rev-vdW-DF2 predicts that a bilayer of GaSe-type GaInSe2 (Se-In-Ga-Se from the bottom) on GaSe-type GaInSe2 (Se-Ga-In-Se from the bottom) in AbbA AccA stacking (sites lettered from the bottom, anions in capitals) (remark: not checked against measurements; sensitive to the choice of valence shells) has a relative energy with respect to AbbA BaaB stacking of 72.38 meV per unit cell and a vertical separation between the closest atomic planes of neighboring layers of 3.744 Å.
optB86b-vdW gives an antiparallel bilayer of GaSe-type AlSe on GaSe in AbbA AccA stacking (stacking order: bottom → top, anions: uppercase, in-plane lattices: strained to match) (remark: not checked against measurements; sensitive to the choice of valence shells) a relative energy with respect to AbbA BaaB stacking of 65.79 meV per unit cell and a vertical separation between the closest atomic planes of neighboring layers of 3.855 Å.
HSE06-D3(BJ) on r2SCAN+rVV10 geometries predicts that a bilayer of GaSe-type GaInS2 (S-Ga-In-S from the bottom) on GaSe-type GaInS2 (S-In-Ga-S from the bottom) midway between AbbA BaaB and AbbA CbbC stacking (stacking order: bottom → top, anions: uppercase) (remark: not checked against measurements; sensitive to the layer spacing, which this method didn't relax) has a relative energy with respect to AbbA BaaB stacking of 20.49 meV per unit cell.
r2SCAN+rVV10 predicts that a bilayer of GaSe-type In2SeTe (Se-In-In-Te from the bottom) on GaSe-type In2SeTe (Te-In-In-Se from the bottom) with its upper layer shifted 1/6 of the cell's long diagonal from AbbA AccA stacking (sites lettered from the bottom, anions in capitals, AbbA BaaB is at 1/3) (remark: not checked against measurements) has a relative energy with respect to AbbA BaaB stacking of 66.54 meV per unit cell and a vertical separation between the closest atomic planes of neighboring layers of 3.555 Å.